First-principles data

gas-phase abstraction reaction of F atoms with GeH$_{4}$ to give GeH$_{3}$ and HF | ωB97M-V//ωB97X-D3(BJ) | reaction enthalpy at 298 K: -205.9 kJ/mol | Gibbs energy of reaction at 100 °C and 1 bar: -216.2 kJ/mol | Gibbs energy of reaction at 200 °C and 1 bar: -219.0 kJ/mol | Gibbs energy of reaction at 300 °C and 1 bar: -221.8 kJ/mol | Gibbs energy of reaction at 400 °C and 1 bar: -224.5 kJ/mol
the reaction CH3OH* → CH2OH* + H* on Ru(0001) precovered with 0.6 cymene per nm², 1.59 nm² cell, cymene: p-cymene | harmonic transition-state theory on optB88-vdW//rev-vdW-DF2 (remark: the same calculation in rev-vdW-DF2 missed its lab check on clean surfaces' barriers; any barrier to entering the layer is left out) | log10 of the reaction probability per collision from the gas (300 °C, if the layer doesn't block it): -3.8
Si-substituted Ta site in an a-Ta$_{2}$O$_{5}$ stack with TiN(001) electrodes on both sides and 5.2 more O per square nanometre, 2.7 Å from the outermost atomic plane of the electrode at interface 1, coordinated by 1 N and 6 O, 8.6×10¹³ cm⁻² | DFT (r2SCAN) (remark: one site in one model) | number of Bader electrons that the electrode gains from the defect: -0.48 | length of the Si atom's shortest bond, to O: 1.650 Å | Bader charge of the Si atom: 3.32 e
[VO(C$_{5}$H$_{7}$O$_{2}$)(H$_{2}$O)$_{3}$]⁺ cation in water, octahedral, doublet, ligand bound by 2 carbonyl O; ligand, in any protonation state: acetylacetonate | B3LYP-D4/C-PCM with 12 explicit outer waters | mean bond length from V to the ligand's carbonyl O: 1.993 Å | mean bond length from V to oxo: 1.604 Å | mean bond length from V to water: 2.098 Å | number of hydrogen bonds donated to the outer waters: 6 | number of hydrogen bonds accepted from the outer waters: 3
decomposition of CH$_{3}$CH$_{2}$I* to CH$_{2}$CH$_{2}$I* + H* over Rh(111) in the presence of coadsorbed cyclopentadienyl (Cp) at 1.9 nm⁻², 1.57 nm² surface supercell | harmonic transition-state theory on rev-vdW-DF2 (remark: this method missed its lab check on clean surfaces' barriers; an adsorbed state may be short-lived; only an estimate, as no saddle converged; further bonds break past the saddle) | log10 of the backward rate constant in s⁻¹ (300 °C, per site at unit coverages): 7.8
aqueous species Ge(OH)–OGeOH, unreacted, with the bond to be attacked shown as a dash | B3LYP-D4/C-PCM | Ge-O distance (bond to the leaving group): 1.811 Å
GaP, N$_{\mathrm{P}}$-V$_{\mathrm{Ga}}$ complex, charge -3, atom: N with 3 Ga at 1.91 Å, part of the defect | PBEsol ΔSCF on r²SCAN geometries (remark: such values missed their lab check; one k-point can split like atoms by about 0.3 eV) | core-level N 1s binding-energy shift (relative to N on P's site at charge 0): -2.01 eV
the aqueous cleavage of the Hf-O bond of Hf(OH)3-OHf(OH)3 (a cluster model of HfO2) by water, 2 further explicit waters, in pure water, hydrolysis | ωB97M-V/SMD//B3LYP-D4 (remark: this method missed its lab check; includes the metal's uptake of water; the metal may hold too few waters; forms with a further bridge, which can be much lower, were left out) | electronic energy of the reactant complex relative to the separated reactants: -148.3 kJ/mol | electronic energy of the transition state relative to the separated reactants (Hf-O breaks): -92.8 kJ/mol | electronic energy of the product complex relative to the separated reactants: -94.0 kJ/mol
α-Al$_{2}$O$_{3}$(0001), hydroxylated, 15.3 bridging OH groups/nm², reaction (O)2AlMe* + H2O → (O)2Al(OH)* + CH4 (co-reactant's ligand exchange; following O-H* + AlMe3 → O-AlMe2* + CH4 and then O-H* + O-AlMe2* → (O)2AlMe* + CH4; the grafted Al is bonded to two O and one OH of the surface), surface cell area 1.37 nm² | transition-state theory on rev-vdW-DF2//r²SCAN+rVV10 (remark: r2SCAN+rVV10 missed its lab check on barriers) | log10 of the rate of crossing the barrier in s⁻¹ (from the gas at 1 Torr, per free site, 100 °C): -4.8 | log10 of the rate of crossing the barrier in s⁻¹ (from the gas at 1 Torr, per free site, 200 °C): -3.4 | log10 of the rate of crossing the barrier in s⁻¹ (from the gas at 1 Torr, per free site, 300 °C): -2.5 | log10 of the rate of crossing the barrier in s⁻¹ (from the gas at 1 Torr, per free site, 400 °C): -1.9 | log10 of the rate constant of crossing the barrier in s⁻¹ (from the adsorbed state, 100 °C): -2.1 | log10 of the rate constant of crossing the barrier in s⁻¹ (from the adsorbed state, 200 °C): 0.9
interstitial H near SiO$_{2}$-covered polar faces of GaN, depth 1.8 Å in amorphous SiO$_{2}$ from interface 1 (Ga-polar (0001) GaN/a-SiO$_{2}$), q = +1: bonded to 1 O, q = -1: bonded to 1 Si | DFT (r2SCAN) (remark: one site in one model; a metastable level in HSE06; includes a wider rearrangement of the stack; the H stays a proton, with its electrons on the stack's own atoms; the same calculation in HSE06 missed its lab check) | transition level above valence band of GaN (0/-1): 1.07 eV
amorphous In-Ga-O with In:Ga = 2:1, In atom (bonded to 5 O; 3.82 Å from the defect) at an O vacancy holding one H (charge +1; as H on metal; the missing O was bonded to 2 In and 1 Ga; nearest metals Ga at 1.9 Å, In at 2.1 Å, In at 2.2 Å, In at 3.4 Å and In at 3.6 Å) | DFT (r2SCAN) (remark: not checked against measurements; a learned potential made the glass; without the cell's charged background, about 0.2 eV higher per unit of positive charge; with the core hole its sign may differ) | initial-state In 1s binding-energy shift (relative to its element's mean in the defect-free film): 0.07 eV | initial-state In 1s binding-energy shift (relative to the same atom without the defect): 0.06 eV
tetragonal polymorph of Hf$_{0.5}$Zr$_{0.5}$O$_{2}$ (P42/nmc) with 12.5% of its cation sites taken by Sc and 6.25% by Mo, zero stress, one Hf$_{13}$Zr$_{13}$Sc$_{4}$Mo$_{2}$O$_{64}$ special quasirandom structure (SQS) | HSE06 on r²SCAN+rVV10 geometries (remark: the same calculation in r2SCAN+rVV10 missed its lab check) | energy relative to the polar Pca21 phase: 6.9 meV per formula unit